Simulation summary

r2SCAN+rVV10 run on Ba1 Se4 Ta1 Tl1 (space group P2_1/m) finished: d_NN(Ta–Se) = 2.38 Å, d_NN(Ba–Se) = 3.27 Å, d_NN(Tl–Se) = 3.36 Å
r2SCAN meta-GGA run on Sc2In3 (space group Fdd2) finished: d_NN(Sc–In) = 3.02 Å, nearest-neighbour In–In distance = 3.03 Å
r2SCAN+U run on CdCoP2O7 (space group P1) finished: d_NN(P–O) = 1.51 Å, d_NN(Co–O) = 2.08 Å, d_NN(Cd–O) = 2.21 Å
r2SCAN meta-GGA run on B6 Nb1 Y2 (space group P6/mmm) finished: nearest-neighbour B–B distance = 1.78 Å, d_NN(Nb–B) = 2.55 Å, d_NN(Y–B) = 2.64 Å
r2SCAN+U run on Ca1 Mn2 O4 (space group Fddd) finished: d_NN(Mn–O) = 1.92 Å, d_NN(Ca–O) = 2.26 Å
r2SCAN meta-GGA run on Ba1 Rh1 Sn3 (space group I4mm) finished: d_NN(Rh–Sn) = 2.59 Å, d_NN(Ba–Sn) = 3.56 Å
r2SCAN meta-GGA run on Hf1 Mg1 Pt2 (space group Fm-3m) finished: d_NN(Hf–Pt) = 2.81 Å, d_NN(Mg–Pt) = 2.81 Å
r2SCAN meta-GGA run on Ba2TmO3Cl (space group P4/nmm) finished: d_NN(Tm–O) = 2.10 Å, d_NN(Ba–O) = 2.53 Å, d_NN(Tm–Cl) = 3.06 Å
r2SCAN+rVV10 run on Ga2 Na1 Te4 Tl1 (space group I422) finished: d_NN(Ga–Te) = 2.65 Å, d_NN(Na–Tl) = 3.42 Å
r2SCAN+U run on Ca3 Cr2 La1 O12 Ti2 (space group P1) finished: d_NN(Cr–O) = 1.88 Å, d_NN(Ti–O) = 1.89 Å, d_NN(Ca–O) = 2.36 Å, d_NN(La–O) = 2.40 Å
r2SCAN+rVV10 run on Ac1 Cs2 Sc1 Se4 (space group P2/m) finished: d_NN(Sc–Se) = 2.77 Å, d_NN(Ac–Se) = 3.07 Å, d_NN(Cs–Se) = 3.50 Å
r2SCAN+rVV10 run on Ag1 P1 S5 Ti1 (space group P-1) finished: d_NN(P–S) = 1.97 Å, d_NN(Ti–S) = 2.34 Å, d_NN(Ag–S) = 2.42 Å
r2SCAN+rVV10 run on Au1 Bi2 Y1 (space group P4/nmm) finished: d_NN(Au–Bi) = 2.97 Å, d_NN(Y–Au) = 3.22 Å, nearest-neighbour Bi–Bi distance = 3.24 Å
r2SCAN meta-GGA run on Ca2PdGa12 (space group P4/mmm) finished: nearest-neighbour Ga–Ga distance = 2.44 Å, d_NN(Pd–Ga) = 2.56 Å, d_NN(Ca–Ga) = 3.19 Å
r2SCAN meta-GGA run on As1 N1 Ni2 Sr1 (space group Cmcm) finished: d_NN(Ni–N) = 1.82 Å, d_NN(Ni–As) = 2.43 Å, d_NN(Sr–N) = 2.63 Å
r2SCAN meta-GGA run on Mg2ZrIn4 (space group I4/mmm) finished: d_NN(Mg–In) = 3.07 Å, d_NN(Zr–In) = 3.07 Å
r2SCAN meta-GGA run on Al1 B3 F2 O6 Sr1 (space group P2_1/c) finished: d_NN(B–O) = 1.33 Å, d_NN(Al–F) = 1.82 Å, d_NN(Sr–F) = 2.44 Å
r2SCAN meta-GGA run on Pt2 Sn1 Ti1 (space group Cmcm) finished: d_NN(Pt–Ti) = 2.73 Å, d_NN(Pt–Sn) = 2.76 Å
r2SCAN meta-GGA run on Ga1 La1 Ni1 (space group P2_1/c) finished: d_NN(Ni–Ga) = 2.37 Å, d_NN(La–Ni) = 2.71 Å
r2SCAN+rVV10 run on Be1 Rb2 Se2 (space group Ibam) finished: d_NN(Be–Se) = 2.30 Å, d_NN(Rb–Se) = 3.36 Å
r2SCAN meta-GGA run on O5 Pb2 Pu1 (space group C2/m) finished: d_NN(Pu–O) = 1.89 Å, d_NN(Pb–O) = 2.28 Å
r2SCAN meta-GGA run on V12Pt3Al (space group Pmmm) finished: nearest-neighbour V–V distance = 2.32 Å, d_NN(V–Pt) = 2.65 Å, d_NN(V–Al) = 2.66 Å
r2SCAN meta-GGA run on Co5 Ru1 Sc6 (space group Immm) finished: d_NN(Sc–Co) = 2.72 Å, d_NN(Sc–Ru) = 2.73 Å
r2SCAN+rVV10 run on La2 Rb3 S6 Y1 (space group C2/m) finished: d_NN(Y–S) = 2.79 Å, d_NN(La–S) = 2.90 Å, d_NN(Rb–S) = 3.31 Å